DFT results

Formula & Symmetry & System & Theory & Remark & Result \\
\hline
YNi₄As₂ & P4₂/mnm & - & DFT (r2SCAN) & - & average DOS within approximately ±0.4 eV of the Fermi level 0.739 states/eV per atom \\
Y8Sb3Te4 & C2/m & Bi substituting for Sb (site 1 of 2), 1 in 6 & SOGGA & - & average DOS within approximately ±0.4 eV of the Fermi level 0.490 states/eV per atom \\
Ba₄CaAl₅Sn & P6̄m2 & point defect Pb_{Sn}, substituted fraction x = 1/4 & r2SCAN+rVV10 & doubtful & average DOS within approximately ±0.4 eV of the Fermi level 0.303 states/eV per atom \\
Nb₄W₃C₃N₄ & P3m1 & point defect Zr_{W} (site 3 of 3), Zr doping level: 8.33% & r2SCAN+rVV10 & - & average DOS within approximately ±0.4 eV of the Fermi level 0.212 states/eV per atom \\
PdNb₂Te₄Se₂ & Cm & - & HISS & - & average DOS within approximately ±0.4 eV of the Fermi level 0.166 states/eV per atom \\
CaMg₁₁Pd & C2/m & - & DFT (r2SCAN) & - & average DOS within approximately ±0.4 eV of the Fermi level 0.441 states/eV per atom \\
hP12-WB₂ & - & point defect Bi_{W}, Bi doping level: 25% & MS1 & - & average DOS within approximately ±0.4 eV of the Fermi level 0.233 states/eV per atom \\
Ta₂W₃C₅ & Amm2 & - & DFT (PBEsol) & - & average DOS within approximately ±0.4 eV of the Fermi level 0.493 states/eV per atom \\
Ta3NbC2N2 & P-6m2 & neutral Nb vacancy, 32-atom cell & HISS & - & average DOS within approximately ±0.4 eV of the Fermi level 0.297 states/eV per atom \\
TiMo₂VS₈ & P3m1 & point defect Sc_{Mo} (site 1 of 2), substituted fraction x = 1/6 & DFT (r2SCAN) & - & average DOS within approximately ±0.4 eV of the Fermi level 0.298 states/eV per atom; electron spin polarization in an energy window around EF -5.72 %; total spin moment ms of the cell 2.878 μ_B; maximum local spin moment 1.009 μ_B \\
K2Sc2Bi2Se & I4/mmm & Cl substituting for Se, 1 in 5 & r2SCAN+D3(BJ) & - & average DOS within approximately ±0.4 eV of the Fermi level 0.238 states/eV per atom \\
Nb₂Mn₃Rh & P6₃/mmc & point defect Ru_{Rh}, substituted fraction x = 1/6 & DFT-LDA & - & average DOS within approximately ±0.4 eV of the Fermi level 1.137 states/eV per atom \\
Y₃WO₇ & C222₁ & point defect Se_{O} (site 2 of 5), substituted fraction x = 1/28 & hybrid DFT (HSE06) & - & average DOS within approximately ±0.4 eV of the Fermi level 0.001 states/eV per atom \\
RuCoAl & F-43m & neutral Co vacancy, 24-atom cell & DFT (PBEsol) & - & average DOS within approximately ±0.4 eV of the Fermi level 0.992 states/eV per atom; electron spin polarization in an energy window around EF -4.74 %; total spin moment ms of the cell 15.52 μ_B; maximum local spin moment 1.597 μ_B \\
Y₄InSe₃ & I4/mmm & point defect S_{Se} (site 2 of 2), substituted fraction x = 1/15 & DFT (PBEsol) & - & average DOS within approximately ±0.4 eV of the Fermi level 0.325 states/eV per atom \\
BaAuP & P6₃/mmc & point defect Sn_{P}, Sn doping level: 25% & r2SCAN+SOC & - & average DOS within approximately ±0.4 eV of the Fermi level 0.242 states/eV per atom \\